Calculated properties

According to HSE06+BSE, CsLi2Cl3 (P-4m2) has a refractive index at 589 nm with excitons of 1.808. At the HSE06+BSE level, YbLiO2 (I41/amd) shows a refractive index at 589 nm with excitons of 1.964. According to G0W0+BSE, C4H4Cl2 (P-1) (at a pressure of 4.5 GPa) has a refractive index at 589 nm with excitons of 1.958. According to HSE06+BSE, AlN (Fm-3m) (-1% [110] uniaxial strain) has a refractive index at 589 nm with excitons of 2.359. Measurements on unstrained AlN (P63mc) find a refractive index of 2.15 (infrared).